HfZr2SnO8 (P2, monoclinic), (11-1) face by the study of adsorption in HSE06+D4 (starting from r²SCAN's structures) => HSE06-D4 adsorption energy of NH3 -2.08 eV
MgCrO4 (Cmcm), (011) surface by the study of adsorption in HSE06+D4 (starting from r²SCAN's structures) => HSE06-D4 adsorption energy of NH3 -1.21 eV
ZnBe3Te4 (I-42m, tetragonal), (102) face, slab: large by the study of adsorption in HSE06+D4 (starting from r²SCAN+rVV10's structures) => HSE06-D4 adsorption energy of NH3 -1.72 eV